DFT results

OSiTi<sub>3</sub> in Pm-3m / SevenNet-0 (machine-learned potential) / shear modulus (VRH average) 52.48 GPa / Young's modulus E in the Hill approximation 135.4 GPa / second-order elastic constant C<sub>11</sub> 220.1 GPa / second-order elastic constant C<sub>12</sub> 50.96 GPa / second-order elastic constant C<sub>44</sub> 37.75 GPa / VRH Poisson's ratio 0.290
Cd<sub>2</sub>HgMg<sub>3</sub>Se<sub>6</sub> in P3m1, under 8 GPa pressure / TASK / electron effective mass m* 0.22 m₀
Br<sub>2</sub>Cr<sub>2</sub>OTe in Pmmn, under 1 GPa pressure / rVV10 / electronic density of states near the Fermi level (within about 0.4 eV) 0.532 states/eV per atom / spin polarisation near the Fermi level 85.02 % / maximum site-projected spin moment 3.091 μ_B
VNi7 in P-6m2 / MACE-MPA-0 (machine-learned potential) / shear modulus (VRH average) 87.00 GPa / Young's modulus E in the Hill approximation 229.6 GPa / second-order elastic constant C<sub>11</sub> 340.4 GPa / second-order elastic constant C<sub>12</sub> 165.0 GPa / second-order elastic constant C<sub>13</sub> 129.2 GPa / second-order elastic constant C<sub>33</sub> 383.5 GPa
wolframite-type GaO<sub>4</sub>Ta in P2/c, under biaxial strain of -1% in the (010) plane / HSE06 / volume per atom 10 Å³/atom
Ag<sub>2</sub>S<sub>3</sub>Si in P2<sub>1</sub>/c, under biaxial strain of +1% in the (001) plane / r2SCAN / longest S–X distance (X = first-shell neighbor) 2.180 Å / strain perpendicular to the (001) plane -1.215 %
ullmannite-type BiIrS, -3.6% uniaxial strain parallel to [001] / PET-OMat-S (machine-learned potential) / elastic strain energy 17.66 meV per atom / uniaxial stress (tension positive) -7.884 GPa
MgSe<sub>4</sub>V<sub>2</sub> in Fd-3m / r2SCAN / ρ<sub>calc</sub> 4.712 g/cm3 / mean NN distance 2.543 Å / cell parameter a 10.76 Å / average distance from the Se site to its 4 nearest neighbors 2.568 Å
C<sub>5</sub>Ca<sub>4</sub>FeNi<sub>2</sub> in C2/m, +3% (001) biaxial strain, out-of-plane dimension fixed / HSE06 (remark: not the ground state) / total magnetic moment per atom 0.2 Bohr magnetons per atom
Fe3CoPdMn in P3m1 / r2SCAN / total magnetic moment per atom 2.4 Bohr magnetons per atom
Mg<sub>2</sub>PbSe<sub>4</sub>Zn in Pm / r2SCAN / ΔH<sub>f</sub> -1.0 eV/atom
Al<sub>4</sub>La<sub>2</sub>NOSi<sub>4</sub> in P4/mmm, constrained to the La<sub>2</sub>Rh<sub>4</sub>Si<sub>4</sub>ON lattice / PBEsol / mean NN distance 2.090 Å / average distance from the Al site to its 4 nearest neighbors 2.369 Å